crystal  symmetry  method  E_f [eV atom⁻¹]  experimental value
As₈Se₃  R3̄m  r²SCAN+rVV10  0.0  -
Na2LaNpS4  P2/m  DFT (r2SCAN)  -2.0  -
CoPS  Pca2₁  DFT (r2SCAN)  -0.6  -
chromium nitride CrN  I4/m  DFT (r2SCAN)  -0.5  CrN (Fm-3m): formation enthalpy = -28.3 kcal/mol, or -0.614 eV/atom (298 K)